rutile (TiO₂), H interstitial adjacent to a H interstitial, charge 0, spin 1, about C1 symmetry, nucleus: Ti with 6 O at 1.99 to 2.04 Å, 7.49 Å from the atom with the most spin | r2SCAN on HSE06 geometries (remark: hardly checked against measurements for such a metal; much of the isotropic part may be the PAW potential's error; the orbital term is left out, and may be large; in a test radical the isotropic part was over 25% off the all-electron value) | isotropic part of the ⁴⁷Ti hyperfine tensor 4.30 MHz